Computed values

compound; case; functional; remark; net Rh growth per cycle (300 °C) [atoms/nm²]; net Rh growth per cycle (400 °C) [atoms/nm²]
thermal atomic layer deposition of Rh on Rh(211) using [RhCl(CO)₂]2, O₃ and H₂, pulsed in that order; doses: 10 Pa for 2 s then 100 Pa for 10 s then 100 Pa for 10 s, with 5 s purges; a mean-field microkinetic model on optB88-vdW//rev-vdW-DF2 (worse than guessing on published processes); "this model missed its lab check; every site acts as a step edge in the model; the model has no sink for the precursor's carbon, so any that stays limits growth; unlimited, CVD-like growth from an endless supply of gas"; 170; 5800